DFT results

Task: estimate the LAK + Landauer transport result for the (21-31) twin in hcp Ru with B atoms at the boundary (interstitial solute, areal density 3.21 nm⁻²) (remark: the same calculation in r2SCAN missed its lab check on pure metals' clean boundaries; may not be converged).
Answer: Δγ$_{GB}$ (specific resistance change from the clean GB) -0.029 fΩ m², specific resistance 0.749 fΩ m², mean electron reflection probability 53.2 % and Landauer conductance per unit area 0.7102 ×10¹⁵ S/m²

Q: What does PBEsol + Landauer transport give for Mg at the Σ5 (001) twist grain boundary in bcc Mo (substituting for Mo, 2.01 solute atoms per nm²) (remark: the same calculation in r2SCAN missed its lab check on pure metals' clean boundaries; may not be converged)?
A: The Δγ$_{GB}$ (specific resistance change from the clean GB) is 0.020 fΩ m², the specific resistance is 1.09 fΩ m², the mean electron reflection probability is 58.1 % and the Landauer conductance per unit area is 0.5330 ×10¹⁵ S/m².

Task: estimate the r2SCAN + Landauer transport result for Ru-site Cu in the Σ5 (310)/[001] symmetric tilt GB of RuAl with the CsCl structure (solute concentration per unit boundary area: 1.18 nm⁻²) (remark: this method missed its lab check on pure metals' clean boundaries; the solute hardly binds there; the solute's site lies off the boundary plane; may not be converged).
Answer: Δγ$_{GB}$ (specific resistance change from the clean GB) -0.24 fΩ m², specific resistance 2.16 fΩ m², mean electron reflection probability 73.8 % and Landauer conductance per unit area 0.3424 ×10¹⁵ S/m²

Task: estimate the LAK + Landauer transport result for Zn at the Σ9 (221)[1-10] symmetric tilt grain boundary in fcc Cu (substituting for Cu, 2.61 solute atoms per nm²) (remark: the same calculation in r2SCAN missed its lab check on pure metals' clean boundaries; may not be converged).
Answer: Δγ$_{GB}$ (specific resistance change from the clean GB) 0.001 fΩ m², specific resistance 0.255 fΩ m², mean electron reflection probability 22.5 % and Landauer conductance per unit area 0.8828 ×10¹⁵ S/m²

Task: estimate the PBEsol + Landauer transport result for Ni-site W in the Σ5 (310)/[001] symmetric tilt GB of NiAl with the CsCl structure (solute concentration per unit boundary area: 3.86 nm⁻²) (remark: the same calculation in r2SCAN missed its lab check on pure metals' clean boundaries; may not be converged).
Answer: Δγ$_{GB}$ (specific resistance change from the clean GB) 0.287 fΩ m², specific resistance 0.843 fΩ m², mean electron reflection probability 45.9 % and Landauer conductance per unit area 0.5443 ×10¹⁵ S/m²

Task: estimate the r2SCAN + Landauer transport result for N at the (221)[1-10] Σ9 STGB of fcc Ir (interstitial solute, areal density 2.25 nm⁻²) (remark: this method missed its lab check on pure metals' clean boundaries; may not be converged).
Answer: Δγ$_{GB}$ (specific resistance change from the clean GB) 0.050 fΩ m², specific resistance 0.684 fΩ m², mean electron reflection probability 57.3 % and Landauer conductance per unit area 0.8378 ×10¹⁵ S/m²

Q: What does LAK + Landauer transport give for H at the grain boundary of a Σ7 (321)[-111] symmetric tilt bicrystal of fcc Rh (interstitial solute, areal density 3.7 nm⁻²) (remark: the same calculation in r2SCAN missed its lab check on pure metals' clean boundaries; may not be converged)?
A: The Δγ$_{GB}$ (specific resistance change from the clean GB) is -0.010 fΩ m², the specific resistance is 0.485 fΩ m², the mean electron reflection probability is 53.0 % and the Landauer conductance per unit area is 1.093 ×10¹⁵ S/m².